* (101) surface of α-cristobalite SiO$_2$ with a single-silanol density of 4.9 nm⁻², etch step (*O)2ZrF2 + H2O(g) → (*O)ZrF2(OH)···*OH (H2O adding across the Zr-O back bond; once the site has reacted with 1 HF; Zr in place of the reacting Si atom; the site also has a dative bond to *OH), 1.63 nm² cell: RPBE//r2SCAN+rVV10 (remark: r2SCAN+rVV10 missed its lab check on barriers) activation barrier relative to the adsorbed reactants 0.75 eV, relative TS energy (separated reactants = 0) 0.35 eV, energy barrier for the reverse reaction 0.05 eV
* dimer-reconstructed Si(100)-(2×1) surface with each dimer atom capped by one H, etch step (*Si)2SiF2 + HF(g) + H2O(g) → (*Si)SiF3 + *SiH + H2O(g) (HF breaking the Si-Si back bond, with H2O as the proton's relay; once the site has reacted with 1 HF), 1.18 nm² cell: HSE06-D3(BJ)//r2SCAN+rVV10 (remark: r2SCAN+rVV10 missed its lab check on barriers) activation barrier relative to the adsorbed state 1.41 eV, transition-state energy vs. reactants at infinite separation 0.68 eV, reverse reaction barrier with the products still adsorbed 1.83 eV